Relaxed structures from a DFT study of a Ge dangling bond (backed by two Si and one Ge) near the interface of SiO2 on relaxed Si0.25Ge0.75(001)

They can include metastable forms and reference structures, such as a clean host or a free molecule. Learned potentials proposed many of the starting structures, and made any amorphous part.

A reaction's end (ClGe70H4O72Si66, net moment 1 μB), relaxed in r2SCAN:
213
Lattice="11.2212 0 0 0 11.2212 0 0.0683 0.5976 30.4881" pbc="T T T"
O 10.629 5.523 0.095
O 11.15 0.324 0.352
O 3.585 11.142 0.436
Ge 6.693 1.179 0.496
Ge 1.694 7.428 0.468
O 5.378 9.31 0.47
Si 4.814 4.822 0.714
Si 6.693 6.392 0.716
Si 0.978 1.495 0.82
Si 10.096 10.383 0.83
Si 9.652 4.491 0.883
Si 5.901 8.379 1.717
Si 2.779 0.393 1.818
Ge 5.698 2.946 1.925
Ge 2.929 5.825 1.863
Ge 0.126 8.655 1.946
Ge 8.361 0.2 2.034
Ge 11.061 3.042 2.115
Ge 8.336 5.767 2.305
Ge 4.199 1.617 3.321
Ge 1.48 4.418 3.32
Ge 4.322 7.272 3.28
Ge 7.07 9.829 3.319
Ge 1.606 10.035 3.306
Ge 9.889 7.286 3.405
Ge 9.73 1.603 3.525
Ge 7.045 4.207 3.578
Ge 0.067 0.146 4.742
Ge 5.614 0.1 4.679
Si 2.858 3.023 4.745
Si 2.943 8.637 4.736
Ge 0.061 5.804 4.76
Ge 5.6 5.758 4.782
Si 8.509 8.627 4.814
Si 8.464 2.959 4.986
Ge 1.47 1.611 6.121
Ge 1.503 7.239 6.113
Ge 7.096 7.183 6.132
Si 4.261 9.989 6.144
Ge 7.023 1.503 6.18
Si 4.206 4.378 6.164
Si 9.896 4.404 6.185
Si 9.887 9.993 6.164
Ge 2.884 0.176 7.533
Ge 0.066 3.01 7.547
Ge 5.621 2.976 7.544
Ge 5.669 8.614 7.524
Ge 2.854 5.792 7.551
Ge 8.501 5.786 7.563
Ge 0.064 8.613 7.552
Ge 8.495 11.364 7.569
Ge 4.241 1.594 9.005
Ge 9.878 1.606 8.965
Ge 7.098 4.348 8.961
Ge 1.473 4.379 8.991
Ge 4.262 7.217 8.957
Ge 9.869 7.218 8.997
Ge 1.493 9.995 8.986
Ge 7.087 9.969 8.988
Ge 5.667 5.775 10.34
Si 2.882 3.018 10.384
Si 8.512 2.988 10.368
Ge 0.032 5.76 10.392
Si 2.9 8.606 10.375
Si 8.475 8.614 10.383
Ge 0.067 11.419 10.38
Ge 5.678 11.394 10.398
Si 4.275 4.394 11.721
Ge 1.492 7.179 11.738
Si 9.851 10.018 11.7
Ge 1.499 1.638 11.787
Ge 7.132 1.617 11.78
Si 9.856 4.35 11.769
Ge 7.075 7.193 11.751
Si 4.279 9.98 11.75
Ge 11.224 8.605 13.03
Ge 5.696 3.078 13.128
Ge 8.469 5.744 13.144
Ge 2.94 11.408 13.136
Ge 0.057 3.039 13.213
Ge 2.898 5.739 13.156
Ge 5.636 8.58 13.173
Ge 8.542 11.394 13.182
Ge 1.426 9.979 14.404
Ge 9.895 7.163 14.49
Ge 4.386 1.628 14.551
Ge 4.18 7.204 14.624
Ge 7.15 9.915 14.559
Ge 9.908 1.622 14.655
Ge 1.55 4.356 14.676
Ge 7.014 4.485 14.671
Ge 0.316 6.084 15.906
Si 8.563 8.532 15.944
Si 2.722 8.639 15.901
Ge 5.781 11.346 15.936
Si 2.947 2.884 16.046
Si 8.345 2.941 15.952
Ge 0.156 11.368 15.963
Ge 5.586 5.93 16.144
H 10.471 5.109 16.957
Ge 3.839 10.39 16.999
Si 2.127 0.874 17.135
Si 10.353 9.551 17.117
Si 7.169 1.485 17.313
Si 0.927 7.953 17.266
Si 4.296 4.312 17.407
Si 7.07 7.404 17.431
Ge 9.506 4.015 17.74
O 8.342 0.82 18.277
Cl 10.972 2.577 18.408
O 7.705 6.3 18.445
O 6.474 8.567 18.445
Si 5.618 2.705 18.55
O 3.319 5.089 18.522
H 4.07 10.026 18.46
O 9.91 9.945 18.659
O 2.015 0.787 18.802
O 1.048 7.711 18.909
O 4.495 1.654 19.122
Si 8.782 5.555 19.383
Si 8.983 11.055 19.388
O 0.88 5.21 19.599
O 9.95 6.621 19.735
Si 3.022 1.596 19.779
O 6.455 3.281 19.82
Si 2.373 4.63 19.762
O 2.365 3.049 19.902
Si 0.332 6.695 19.946
Si 6.622 9.143 19.957
O 7.708 10.325 20.077
O 9.909 0.588 20.5
O 5.184 9.691 20.5
O 8.105 5.038 20.761
Si 6.682 4.304 21.037
O 5.47 5.366 21.03
O 7.086 7.965 20.991
O 3.21 0.995 21.249
O 2.879 5.18 21.186
O 3.946 7.516 21.282
O 0.641 7.122 21.471
Si 4.154 5.979 21.721
Si 4.396 8.995 21.747
Si 10.532 11.444 21.958
O 3.099 9.819 22.22
O 10.061 9.919 22.183
O 0.926 11.459 22.175
O 6.743 3.451 22.388
Si 2.529 11.334 22.404
Si 6.901 7.966 22.606
O 5.518 8.782 22.927
O 9.877 1.207 23.054
Si 0.473 6.857 23.052
O 6.842 6.45 23.154
O 4.192 5.818 23.328
O 10.982 5.438 23.358
O 8.128 8.642 23.36
Si 9.648 9.105 23.501
O 10.72 7.944 23.722
O 1.892 6.953 23.805
O 3.037 0.616 23.858
Si 6.512 3.026 23.923
O 5.129 2.221 24.083
O 7.665 1.979 24.343
Si 9.277 1.927 24.367
O 9.8 3.431 24.385
Si 3.175 6.28 24.502
Si 10.101 4.975 24.635
Si 7.137 5.906 24.658
O 6.538 4.4 24.802
O 8.74 5.83 24.823
O 9.654 10.027 24.792
Si 4.036 1.357 24.898
O 2.784 4.977 25.355
O 3.888 7.372 25.452
O 9.74 1.185 25.731
O 3.149 2.402 25.742
O 6.488 6.975 25.703
O 10.958 5.145 25.988
Si 10.191 10.881 26.012
O 4.75 11.56 25.952
O 0.588 10.79 26.127
Si 3.206 3.854 26.425
Si 5.154 7.576 26.442
O 5.185 9.14 26.879
O 4.654 4.161 27.072
Si 4.491 10.574 27.226
O 9.556 10.258 27.365
O 2.881 10.451 27.387
Si 1.396 11.04 27.515
O 2.18 3.858 27.647
Si 10.728 5.101 27.578
O 1.289 1.39 27.835
O 4.979 6.69 27.787
O 9.225 5.61 27.93
O 10.932 3.587 28.162
Si 5.235 5.143 28.212
O 0.582 6.13 28.237
O 6.804 4.763 28.322
Si 1.161 2.885 28.408
Si 10.28 9.744 28.715
O 0.617 10.225 28.68
O 5.04 11.16 28.653
O 10.324 8.15 28.92
Si 8.072 5.446 29.048
Si 0.196 7.08 29.498
H 7.452 2.321 29.739
O 4.529 4.945 29.654
O 7.535 6.846 29.716
O 9.48 10.406 29.947
O 1.56 2.864 29.965
O 8.675 4.493 30.234
Si 5.109 11.348 30.287
H 2.765 9.046 30.419

A reaction's end (ClGe70H4O72Si66, net moment 1 μB), relaxed in r2SCAN:
213
Lattice="11.2212 0 0 0 11.2212 0 0.0683 0.5976 30.4881" pbc="T T T"
O 10.616 5.537 0.113
O 11.148 0.322 0.353
O 3.586 11.132 0.436
Ge 6.689 1.178 0.497
Ge 1.692 7.426 0.484
O 5.382 9.304 0.457
Si 4.809 4.823 0.71
Si 6.693 6.386 0.721
Si 0.98 1.491 0.815
Si 10.095 10.378 0.831
Si 9.65 4.488 0.893
Si 5.895 8.376 1.712
Si 2.774 0.383 1.815
Ge 5.684 2.941 1.922
Ge 2.923 5.817 1.87
Ge 8.355 0.193 2.032
Ge 0.116 8.649 1.955
Ge 11.06 3.034 2.116
Ge 8.325 5.756 2.315
Ge 4.186 1.611 3.321
Ge 1.468 4.412 3.327
Ge 4.313 7.268 3.281
Ge 7.057 9.825 3.318
Ge 1.595 10.031 3.309
Ge 9.875 7.279 3.412
Ge 9.72 1.597 3.522
Ge 7.025 4.198 3.58
Ge 0.05 0.138 4.744
Ge 5.598 0.093 4.681
Si 2.841 3.012 4.749
Si 2.927 8.628 4.738
Ge 0.042 5.794 4.768
Ge 5.582 5.75 4.785
Si 8.491 8.618 4.817
Si 8.445 2.948 4.984
Ge 1.449 1.602 6.125
Ge 1.484 7.231 6.116
Ge 7.075 7.174 6.135
Si 4.241 9.981 6.146
Ge 7.005 1.494 6.183
Si 4.187 4.369 6.167
Si 9.868 4.393 6.189
Si 9.867 9.985 6.167
Ge 2.858 0.164 7.537
Ge 0.035 2.996 7.548
Ge 5.599 2.966 7.547
Ge 5.644 8.601 7.526
Ge 2.831 5.78 7.554
Ge 8.471 5.773 7.572
Ge 0.041 8.6 7.554
Ge 8.472 11.352 7.573
Ge 4.215 1.583 9.004
Ge 9.849 1.594 8.972
Ge 7.06 4.342 8.976
Ge 1.439 4.368 8.986
Ge 4.235 7.207 8.962
Ge 9.843 7.204 9
Ge 1.465 9.982 8.991
Ge 7.06 9.956 8.988
Si 2.841 3.002 10.374
Si 8.48 2.978 10.373
Ge 11.226 5.746 10.396
Ge 5.62 5.765 10.363
Si 2.871 8.593 10.382
Si 8.442 8.597 10.384
Ge 0.032 11.397 10.387
Ge 5.648 11.378 10.396
Si 4.199 4.381 11.73
Ge 1.462 7.167 11.745
Si 9.813 9.995 11.708
Ge 1.472 1.617 11.782
Ge 7.093 1.603 11.776
Si 9.827 4.339 11.773
Ge 7.04 7.187 11.764
Si 4.25 9.965 11.755
Ge 11.187 8.582 13.038
Ge 5.636 3.064 13.103
Ge 8.433 5.732 13.146
Ge 2.908 11.389 13.141
Ge 0.032 3.013 13.202
Ge 2.837 5.724 13.195
Ge 5.602 8.577 13.191
Ge 8.5 11.377 13.181
Ge 1.396 9.954 14.408
Ge 4.348 1.619 14.546
Ge 9.854 7.143 14.509
Ge 9.88 1.601 14.634
Ge 6.972 4.447 14.636
Ge 4.161 7.179 14.64
Ge 7.111 9.92 14.582
Ge 1.464 4.334 14.715
Si 8.403 3.007 15.924
Si 2.675 8.593 15.906
Si 2.912 2.878 16.036
Si 8.52 8.518 15.957
Ge 0.113 11.341 15.964
Ge 5.771 11.389 15.962
Ge 0.067 5.889 16.068
Ge 5.603 5.92 16.154
Ge 3.812 10.358 17.009
Si 2.105 0.849 17.096
Si 10.313 9.52 17.132
Ge 9.489 4.701 17.16
Si 7.226 1.555 17.324
Si 0.849 7.858 17.269
Si 4.288 4.303 17.385
Si 7.018 7.461 17.484
O 8.358 0.829 18.281
O 6.407 8.695 18.419
Si 5.583 2.673 18.532
O 3.328 5.094 18.505
H 3.994 10.008 18.48
Cl 10.873 2.594 18.567
O 7.56 6.502 18.681
O 9.879 9.93 18.675
O 1.94 0.795 18.794
O 1.042 7.683 18.912
O 4.453 1.548 18.961
H 0.522 1.688 18.969
Si 8.79 5.617 19.236
Si 8.972 11.059 19.401
Si 3.043 1.562 19.735
O 0.93 5.195 19.662
Si 2.427 4.621 19.769
O 9.963 6.603 19.778
O 2.423 3.03 19.868
O 6.222 3.173 19.934
Si 0.345 6.673 19.974
Si 6.586 9.199 19.957
O 7.68 10.376 20.099
O 9.923 0.571 20.509
O 8.176 4.804 20.507
O 5.152 9.734 20.525
Si 6.724 4.264 20.995
O 7.063 8.024 20.989
O 5.6 5.426 21.059
O 3.26 0.954 21.195
O 3.003 5.128 21.18
O 3.972 7.514 21.283
O 0.676 7.126 21.485
Si 4.242 5.982 21.72
Si 4.389 9 21.764
Si 10.561 11.451 21.965
O 3.08 9.811 22.238
O 10.154 9.911 22.195
O 0.96 11.525 22.15
O 6.87 3.5 22.399
Si 2.558 11.347 22.385
Si 6.911 8.015 22.605
O 5.512 8.798 22.946
O 9.887 1.197 23.063
Si 0.505 6.859 23.066
O 6.906 6.5 23.156
O 4.238 5.837 23.331
O 8.138 8.725 23.329
O 11.046 5.425 23.374
Si 9.677 9.109 23.5
O 10.708 7.912 23.726
O 3.087 0.654 23.819
O 1.927 6.985 23.81
Si 6.565 3.061 23.918
O 5.177 2.252 24.056
Si 9.309 1.931 24.379
O 7.699 2.007 24.371
O 9.858 3.426 24.394
Si 3.213 6.303 24.498
Si 10.146 4.973 24.642
Si 7.181 5.933 24.654
O 6.562 4.435 24.797
O 8.783 5.827 24.818
O 9.693 10.02 24.797
Si 4.08 1.389 24.873
O 2.802 5.006 25.352
O 3.932 7.389 25.45
O 9.772 1.182 25.737
O 3.184 2.432 25.71
O 6.538 7.002 25.704
O 4.771 11.585 25.938
O 10.988 5.152 26.004
Si 10.222 10.879 26.015
O 0.618 10.786 26.126
Si 3.225 3.875 26.413
Si 5.198 7.598 26.438
O 5.227 9.164 26.867
O 4.669 4.187 27.064
Si 4.518 10.592 27.211
O 9.583 10.258 27.365
O 2.911 10.447 27.375
Si 1.427 11.034 27.513
O 2.198 3.854 27.635
Si 10.745 5.092 27.591
O 1.327 1.386 27.83
O 5.021 6.713 27.784
O 9.242 5.601 27.94
O 10.95 3.572 28.158
Si 5.252 5.162 28.208
O 6.816 4.763 28.326
O 0.598 6.109 28.267
Si 1.184 2.879 28.401
O 5.053 11.176 28.646
Si 10.306 9.742 28.714
O 0.643 10.224 28.68
O 10.346 8.147 28.91
Si 8.084 5.441 29.054
Si 0.202 7.076 29.512
O 4.531 4.965 29.643
H 7.448 2.323 29.742
O 7.545 6.84 29.724
O 9.496 10.397 29.943
O 1.571 2.858 29.962
O 8.682 4.485 30.24
Si 5.111 11.347 30.283
H 2.763 9.046 30.441

A reaction's end (ClGe70H4O72Si66, net moment 1 μB), relaxed in r2SCAN:
213
Lattice="11.2212 0 0 0 11.2212 0 0.0683 0.5976 30.4881" pbc="T T T"
O 10.588 5.557 0.103
O 11.143 0.318 0.351
O 3.579 11.125 0.44
Ge 6.68 1.175 0.499
Ge 1.679 7.424 0.478
O 5.378 9.3 0.459
Si 4.802 4.821 0.71
Si 6.688 6.382 0.72
Si 0.976 1.487 0.81
Si 10.088 10.374 0.823
Si 9.644 4.492 0.889
Si 5.889 8.371 1.714
Si 2.767 0.378 1.818
Ge 5.676 2.938 1.924
Ge 2.913 5.816 1.866
Ge 8.349 0.189 2.028
Ge 0.106 8.645 1.954
Ge 11.057 3.036 2.107
Ge 8.318 5.751 2.317
Ge 4.18 1.605 3.325
Ge 1.463 4.408 3.327
Ge 4.305 7.264 3.28
Ge 7.053 9.822 3.318
Ge 1.587 10.026 3.31
Ge 9.868 7.273 3.414
Ge 9.716 1.596 3.515
Ge 7.018 4.194 3.583
Ge 0.043 0.136 4.742
Si 2.92 8.623 4.739
Ge 5.592 11.308 4.684
Si 2.834 3.008 4.751
Ge 5.574 5.746 4.786
Ge 0.035 5.787 4.771
Si 8.483 8.613 4.819
Si 8.441 2.942 4.984
Ge 1.442 1.596 6.127
Ge 1.478 7.224 6.117
Ge 7.067 7.17 6.137
Ge 7.001 1.489 6.184
Si 4.18 4.364 6.168
Si 9.863 4.384 6.196
Si 4.235 9.974 6.15
Si 9.861 9.981 6.166
Ge 2.851 0.157 7.54
Ge 5.593 2.96 7.548
Ge 5.637 8.595 7.533
Ge 0.031 2.984 7.559
Ge 2.824 5.774 7.557
Ge 8.463 5.767 7.573
Ge 0.033 8.595 7.554
Ge 8.467 11.346 7.575
Ge 4.209 1.578 9.006
Ge 9.845 1.578 8.985
Ge 7.053 4.334 8.978
Ge 1.438 4.36 8.994
Ge 4.227 7.198 8.969
Ge 9.836 7.198 9
Ge 1.458 9.973 8.994
Ge 7.056 9.953 8.992
Si 2.841 2.994 10.387
Si 8.474 2.971 10.375
Ge 11.218 5.739 10.396
Ge 5.61 5.753 10.369
Si 2.861 8.584 10.387
Si 8.437 8.591 10.387
Ge 0.028 11.378 10.405
Ge 5.643 11.376 10.399
Si 9.81 9.967 11.732
Ge 1.466 1.61 11.79
Ge 7.09 1.601 11.781
Si 9.822 4.33 11.774
Si 4.202 4.368 11.753
Ge 1.452 7.153 11.751
Ge 7.031 7.182 11.759
Si 4.242 9.962 11.751
Ge 5.643 3.051 13.135
Ge 8.423 5.726 13.137
Ge 11.184 8.548 13.073
Ge 2.908 11.385 13.144
Ge 11.245 3.008 13.21
Ge 2.823 5.711 13.204
Ge 5.591 8.57 13.182
Ge 8.494 11.373 13.182
Ge 1.394 9.951 14.409
Ge 9.834 7.1 14.541
Ge 4.344 1.607 14.566
Ge 9.866 1.598 14.64
Ge 4.143 7.182 14.629
Ge 7.093 9.922 14.566
Ge 1.451 4.325 14.734
Ge 6.973 4.465 14.652
Si 8.385 3.005 15.937
Si 8.514 8.538 15.929
Si 2.67 8.594 15.904
Si 2.901 2.862 16.049
Ge 0.115 11.342 15.956
Ge 5.757 11.362 15.975
Ge 11.256 5.842 16.119
Ge 5.565 5.924 16.146
Ge 3.785 10.361 17.021
Si 2.073 0.856 17.14
Si 10.317 9.521 17.111
Si 7.207 1.54 17.321
Si 0.847 7.849 17.259
Si 4.271 4.299 17.393
Ge 9.756 4.329 17.42
Si 7.039 7.432 17.43
Cl 11.031 2.745 18.231
O 8.386 0.866 18.269
O 7.705 6.353 18.444
O 6.464 8.604 18.445
Si 5.582 2.682 18.539
O 3.308 5.087 18.512
H 4.004 9.988 18.482
O 9.89 9.937 18.651
O 1.944 0.79 18.806
O 1.05 7.718 18.906
O 4.438 1.603 19.015
Si 8.854 5.579 19.266
Si 9.001 11.08 19.377
Si 2.997 1.582 19.749
O 0.912 5.236 19.664
Si 2.399 4.63 19.779
O 9.966 6.649 19.773
O 2.374 3.047 19.904
O 6.317 3.209 19.885
Si 0.35 6.723 19.978
Si 6.636 9.18 19.956
O 7.709 10.378 20.065
O 9.957 0.609 20.468
O 5.199 9.718 20.511
O 8.166 4.902 20.573
Si 6.724 4.287 20.998
O 5.569 5.416 21.038
O 7.12 8.005 20.984
O 3.241 0.978 21.211
H 10.729 3.363 21.229
O 2.97 5.158 21.186
O 3.984 7.523 21.277
O 0.678 7.18 21.487
Si 4.227 5.989 21.718
Si 4.42 9.004 21.752
Si 10.568 11.471 21.935
O 3.12 9.822 22.23
O 10.093 9.946 22.163
O 0.961 11.482 22.169
O 6.844 3.5 22.39
Si 2.564 11.345 22.39
Si 6.938 7.993 22.599
O 5.547 8.791 22.929
O 9.903 1.228 23.031
O 6.902 6.476 23.147
Si 0.518 6.912 23.069
O 4.242 5.839 23.328
O 8.164 8.675 23.349
O 11.034 5.491 23.375
Si 9.68 9.146 23.491
O 10.764 7.999 23.739
O 3.088 0.646 23.83
O 1.945 7.003 23.803
Si 6.568 3.057 23.913
O 5.183 2.247 24.062
Si 9.326 1.958 24.349
O 9.849 3.463 24.343
O 7.714 2.008 24.35
Si 3.218 6.307 24.496
Si 10.144 5.001 24.633
Si 7.182 5.931 24.654
O 6.578 4.428 24.799
O 8.784 5.854 24.828
O 9.665 10.083 24.772
Si 4.082 1.388 24.876
O 2.797 5.01 25.345
O 3.933 7.389 25.455
O 9.809 1.229 25.715
O 3.186 2.436 25.708
O 6.533 7 25.699
O 4.776 11.59 25.945
O 10.984 5.144 26
Si 10.226 10.916 25.996
O 0.62 10.79 26.108
Si 3.221 3.88 26.408
Si 5.2 7.599 26.44
O 5.231 9.166 26.867
O 4.664 4.197 27.058
Si 4.518 10.592 27.212
O 9.584 10.296 27.349
O 2.91 10.444 27.365
Si 1.427 11.036 27.497
O 2.196 3.858 27.631
Si 10.74 5.087 27.587
O 1.329 1.388 27.814
O 5.026 6.718 27.788
O 9.236 5.594 27.937
O 10.948 3.569 28.157
Si 5.249 5.164 28.207
O 6.811 4.758 28.327
O 0.589 6.108 28.265
Si 1.184 2.878 28.394
Si 10.302 9.756 28.693
O 0.642 10.232 28.666
O 5.045 11.173 28.65
O 10.342 8.159 28.877
Si 8.079 5.436 29.053
Si 0.187 7.085 29.499
O 4.526 4.964 29.641
H 7.437 2.322 29.743
O 7.541 6.835 29.725
O 9.494 10.398 29.931
O 1.572 2.848 29.955
O 8.678 4.481 30.239
Si 5.105 11.343 30.286
H 2.752 9.045 30.44

A reaction's end (ClGe70H4O72Si66, net moment 1 μB), relaxed in r2SCAN:
213
Lattice="11.2212 0 0 0 11.2212 0 0.0683 0.5976 30.4881" pbc="T T T"
O 10.617 5.535 0.106
O 11.152 0.323 0.353
O 3.588 11.133 0.435
Ge 6.693 1.177 0.499
Ge 1.693 7.423 0.482
O 5.383 9.304 0.46
Si 4.812 4.824 0.709
Si 6.696 6.385 0.721
Si 0.982 1.492 0.819
Si 10.098 10.378 0.828
Si 9.653 4.487 0.892
Si 5.897 8.374 1.714
Si 2.777 0.382 1.815
Ge 5.686 2.94 1.921
Ge 2.924 5.815 1.869
Ge 8.358 0.191 2.032
Ge 0.118 8.647 1.953
Ge 11.061 3.034 2.119
Ge 8.329 5.755 2.314
Ge 4.19 1.609 3.322
Ge 1.471 4.41 3.329
Ge 4.315 7.266 3.281
Ge 7.061 9.823 3.319
Ge 1.597 10.028 3.308
Ge 9.878 7.277 3.412
Ge 9.721 1.594 3.524
Ge 7.028 4.196 3.579
Ge 0.052 0.134 4.744
Si 2.929 8.625 4.738
Ge 5.601 11.311 4.682
Si 2.844 3.009 4.75
Ge 5.585 5.747 4.785
Ge 0.045 5.791 4.769
Si 8.493 8.615 4.818
Si 8.446 2.945 4.984
Ge 1.451 1.598 6.125
Ge 1.487 7.227 6.117
Ge 7.078 7.17 6.135
Si 4.243 9.976 6.146
Ge 7.007 1.49 6.185
Si 4.19 4.366 6.168
Si 9.87 4.389 6.189
Si 9.87 9.981 6.168
Ge 2.86 0.159 7.537
Ge 0.037 2.991 7.548
Ge 5.601 2.961 7.549
Ge 5.646 8.596 7.526
Ge 2.834 5.776 7.556
Ge 8.473 5.768 7.571
Ge 0.043 8.596 7.556
Ge 8.475 11.347 7.574
Ge 4.216 1.577 9.006
Ge 9.854 1.587 8.975
Ge 7.064 4.336 8.977
Ge 1.441 4.363 8.986
Ge 4.239 7.202 8.965
Ge 9.845 7.198 9
Ge 1.468 9.977 8.993
Ge 7.061 9.951 8.987
Si 2.841 2.996 10.375
Si 8.482 2.971 10.375
Ge 11.229 5.74 10.397
Ge 5.623 5.757 10.365
Si 2.873 8.587 10.385
Si 8.444 8.591 10.383
Ge 0.038 11.392 10.392
Ge 5.648 11.37 10.398
Si 4.201 4.372 11.731
Ge 1.465 7.161 11.748
Si 9.816 9.986 11.707
Ge 1.478 1.611 11.79
Ge 7.092 1.595 11.775
Si 9.832 4.33 11.772
Ge 7.044 7.182 11.763
Si 4.25 9.96 11.761
Ge 11.188 8.575 13.04
Ge 5.634 3.052 13.105
Ge 8.441 5.727 13.14
Ge 0.036 3.007 13.209
Ge 2.84 5.715 13.196
Ge 5.602 8.567 13.192
Ge 2.914 11.386 13.155
Ge 8.5 11.366 13.177
Ge 1.394 9.951 14.413
Ge 9.862 7.127 14.512
Ge 4.356 1.614 14.569
Ge 9.877 1.589 14.632
Ge 6.971 4.448 14.623
Ge 4.164 7.168 14.643
Ge 7.116 9.906 14.579
Ge 1.474 4.324 14.722
Si 8.397 3.01 15.907
Si 2.678 8.587 15.903
Si 8.516 8.494 15.951
Ge 0.106 11.332 15.975
Ge 5.784 11.363 15.978
Si 2.907 2.864 16.057
Ge 0.074 5.874 16.076
Ge 5.613 5.905 16.151
Ge 3.8 10.358 17.006
Si 2.081 0.841 17.139
Si 10.303 9.5 17.123
Ge 9.465 4.715 17.153
Si 7.239 1.557 17.322
Si 0.852 7.855 17.265
Si 4.304 4.289 17.384
Si 7.018 7.446 17.484
O 8.485 0.934 18.289
H 9.86 2.016 18.412
O 6.382 8.681 18.405
Si 5.59 2.659 18.546
O 3.377 5.112 18.511
H 3.99 9.992 18.471
Cl 10.918 2.723 18.702
O 7.565 6.519 18.705
O 9.835 9.898 18.665
O 1.969 0.749 18.806
O 1.05 7.698 18.91
O 4.466 1.547 18.999
Si 8.795 5.623 19.242
Si 8.97 11.047 19.398
O 0.965 5.207 19.637
Si 3.023 1.556 19.73
O 2.42 3.039 19.812
Si 2.461 4.628 19.76
O 9.983 6.596 19.775
O 6.255 3.189 19.924
Si 6.557 9.213 19.932
Si 0.363 6.676 19.965
O 7.61 10.438 20.015
O 9.915 0.556 20.503
O 8.191 4.819 20.526
O 5.124 9.731 20.509
Si 6.736 4.274 20.999
O 7.084 8.079 20.986
O 5.61 5.435 21.063
O 3.232 0.994 21.215
O 3.021 5.11 21.184
O 3.966 7.511 21.293
O 0.696 7.117 21.48
Si 4.249 5.98 21.728
Si 4.374 9.004 21.76
Si 10.555 11.447 21.964
O 3.07 9.823 22.23
O 10.134 9.908 22.181
O 0.946 11.519 22.177
O 6.871 3.5 22.398
Si 2.549 11.359 22.391
Si 6.911 8.043 22.601
O 5.506 8.817 22.936
O 9.861 1.196 23.048
O 6.906 6.522 23.143
Si 0.512 6.857 23.06
O 4.241 5.837 23.338
O 8.13 8.742 23.349
O 11.056 5.423 23.37
Si 9.677 9.11 23.496
O 10.705 7.908 23.707
O 3.087 0.651 23.829
O 1.93 6.991 23.812
Si 6.561 3.069 23.919
O 5.173 2.261 24.058
Si 9.303 1.934 24.371
O 7.694 2.016 24.381
O 9.856 3.428 24.376
Si 3.214 6.308 24.502
Si 10.147 4.972 24.632
Si 7.183 5.947 24.639
O 6.56 4.451 24.786
O 8.785 5.832 24.799
O 9.723 10.023 24.79
Si 4.079 1.395 24.876
O 2.798 5.014 25.358
O 3.935 7.395 25.451
O 9.778 1.186 25.726
O 3.182 2.438 25.712
O 6.543 7.013 25.693
O 4.774 11.595 25.943
O 10.981 5.147 25.998
Si 10.236 10.886 26.011
O 0.631 10.8 26.128
Si 3.225 3.881 26.416
Si 5.205 7.605 26.434
O 5.235 9.171 26.863
O 4.672 4.194 27.06
Si 4.526 10.598 27.213
O 9.593 10.264 27.359
O 2.919 10.45 27.381
Si 1.436 11.04 27.519
O 2.204 3.86 27.642
Si 10.745 5.091 27.587
O 1.338 1.39 27.841
O 5.033 6.718 27.78
O 9.242 5.6 27.938
O 10.954 3.573 28.157
Si 5.257 5.167 28.205
O 6.818 4.761 28.327
O 0.598 6.112 28.259
Si 1.189 2.885 28.407
O 5.061 11.178 28.648
Si 10.311 9.745 28.71
O 0.649 10.226 28.68
O 10.349 8.15 28.906
Si 8.086 5.44 29.055
Si 0.204 7.076 29.507
O 4.534 4.972 29.64
H 7.45 2.321 29.743
O 7.548 6.839 29.725
O 9.5 10.401 29.938
O 1.572 2.867 29.969
O 8.685 4.483 30.239
Si 5.115 11.348 30.285
H 2.765 9.042 30.438
